DFT results

amorphous SiO₂ with 4.1 OH per 100 Å² of surface, reaction O-H* + Ru(cymene)(chd) → O-Ru(cymene)(chd·H)* (Ru(cymene)(chd) = (1,3-cyclohexadiene)(p-cymene)ruthenium) at a full inhibitor layer of acetic acid (bound by AcOH + OH* → C2H3O2* + H2O; 3.4 per nm²), less one molecule per cell,, 1.45 nm² surface unit cell, gas-phase pressure of 10 Pa by transition-state theory on ωB97M-V//r²SCAN+rVV10 (remark: not checked against measurements; an unconfirmed saddle; one patch of a glass that a learned potential made; the slab has a lower form; with estimated vibrations) => Arrhenius Ea of the reaction from the adsorbed state at 250 °C 0.69 eV, log10 of the first-order rate constant for reaction of the adsorbed species, in s⁻¹, at 250 °C 5.9, log10 of the forward rate per site in s⁻¹ at 250 °C, ignoring the reverse reaction -0.8